Computed values

Crystal, Space group, Case, Functional, Remark, Result
bct elemental tin, No. 139, -, SevenNet-0 (machine-learned potential), -, elastic modulus C11 46.29 GPa; elastic modulus C12 50.71 GPa; elastic modulus C13 45.80 GPa; elastic modulus C33 55.46 GPa; elastic modulus C44 2.86 GPa
gallium mononitride, No. 194, pressure: 1.5 GPa, r2SCAN+rVV10, -, elastic modulus C11 464.3 GPa; elastic modulus C12 228.2 GPa; elastic modulus C13 10.25 GPa; elastic modulus C33 48.60 GPa; elastic modulus C44 -5.42 GPa
Li2O, Pn-3m, -, PBE, doubtful: the cell is unstable against strain in DFT, elastic modulus C11 47.75 GPa; elastic modulus C12 54.30 GPa; elastic modulus C44 32.94 GPa
Ga2 Nb1, No. 191, -, PET-MAD-S 1.6 (machine-learned potential), -, elastic modulus C11 124.5 GPa; elastic modulus C12 150.6 GPa; elastic modulus C13 87.24 GPa; elastic modulus C33 251.2 GPa; elastic modulus C44 76.60 GPa